Calculated properties

[RPBE] Be9Cu4Pd5 (space group P4/mmm, #123): RPBE adsorption energy of H = -0.32 eV